{"compound": "Nb2 Ru1 Ta1", "space_group": "P4/mmm, tetragonal", "method": "r²SCAN", "interband ε2 (3 eV)": 15, "interband ε2 (5 eV)": 17}
{"compound": "Ca6 In2 N1 O1", "space_group": "Fm-3m, cubic", "method": "r²SCAN", "interband ε2 (0.5 eV)": 3.4, "interband ε2 (0.75 eV)": 2.0, "interband ε2 (1 eV)": 1.6, "interband ε2 (1.25 eV)": 1.7, "interband ε2 (1.5 eV)": 1.6, "interband ε2 (2 eV)": 3.3}
{"compound": "C2 Ge1 In1 Nb4", "space_group": "P-6m2, hexagonal", "method": "r²SCAN", "interband ε2 (0.5 eV)": 50, "interband ε2 (0.75 eV)": 40, "interband ε2 (1 eV)": 48, "interband ε2 (1.25 eV)": 30, "interband ε2 (1.5 eV)": 19, "interband ε2 (2 eV)": 18}
{"compound": "Ir2 Ni1 Pt1", "space_group": "Pmm2, orthorhombic", "method": "r²SCAN", "interband ε2 (0.5 eV)": 156, "interband ε2 (0.75 eV)": 133, "interband ε2 (1 eV)": 98, "interband ε2 (1.25 eV)": 77, "interband ε2 (1.5 eV)": 54, "interband ε2 (2 eV)": 33}
{"compound": "Hf2 Ni2 P4 Pd2 Ti1", "space_group": "Pm, monoclinic", "method": "r²SCAN", "interband ε2 (0.5 eV)": 20, "interband ε2 (0.75 eV)": 22, "interband ε2 (1 eV)": 37, "interband ε2 (1.25 eV)": 27, "interband ε2 (1.5 eV)": 26, "interband ε2 (2 eV)": 23}
{"compound": "In7 Sr2 Zn1", "space_group": "P-4m2, tetragonal", "method": "r²SCAN", "interband ε2 (0.5 eV)": 26, "interband ε2 (0.75 eV)": 18, "interband ε2 (1 eV)": 17, "interband ε2 (1.25 eV)": 27, "interband ε2 (1.5 eV)": 35, "interband ε2 (2 eV)": 27}
{"compound": "Mg3 Sr1 Zn2", "space_group": "C2/m, monoclinic", "method": "r²SCAN", "interband ε2 (0.5 eV)": 107, "interband ε2 (0.75 eV)": 53, "interband ε2 (1 eV)": 33, "interband ε2 (1.25 eV)": 24, "interband ε2 (1.5 eV)": 19, "interband ε2 (2 eV)": 14}
{"compound": "Nb5 S4", "space_group": "I4/m, tetragonal", "method": "r²SCAN", "interband ε2 (0.5 eV)": 63, "interband ε2 (0.75 eV)": 46, "interband ε2 (1 eV)": 32, "interband ε2 (1.25 eV)": 26, "interband ε2 (1.5 eV)": 24, "interband ε2 (2 eV)": 21}
{"compound": "Co1 Hf1 Mg1 Ni1", "space_group": "F-43m, cubic", "method": "r²SCAN", "interband ε2 (0.5 eV)": 41, "interband ε2 (0.75 eV)": 25, "interband ε2 (1 eV)": 23, "interband ε2 (1.25 eV)": 22, "interband ε2 (1.5 eV)": 21, "interband ε2 (2 eV)": 19}
{"compound": "As1 Ni2 P1 Sr1", "space_group": "I4mm, tetragonal", "method": "r²SCAN", "interband ε2 (3 eV)": 5.3, "interband ε2 (5 eV)": 6.8}
{"compound": "Ga1 Mg1 Pt1 Ru1", "space_group": "F-43m, cubic", "method": "r²SCAN", "interband ε2 (0.5 eV)": 24, "interband ε2 (0.75 eV)": 15, "interband ε2 (1 eV)": 12, "interband ε2 (1.25 eV)": 11, "interband ε2 (1.5 eV)": 15, "interband ε2 (2 eV)": 16}
{"compound": "In1 Ir2 Mg4 Sn1", "space_group": "P-6m2, hexagonal", "method": "r²SCAN", "interband ε2 (3 eV)": 7.4, "interband ε2 (5 eV)": 7.4}